At the DFT-r2SCAN level, Al (Fm-3m) (under a constant hydrostatic pressure of 4 GPa, in tension along [100], other stresses relaxed, stress and strain counted from the hydrostatic state) (remark: past the first instability in r2SCAN) shows a separation of the neighboring aluminum atoms pulled apart most under tensile loading to 35% strain of 3.251 Å, a separation of the neighboring aluminum atoms pulled apart most under tensile loading to 37.5% strain of 3.290 Å and a separation of the neighboring aluminum atoms pulled apart most under tensile loading to 40% strain of 3.329 Å.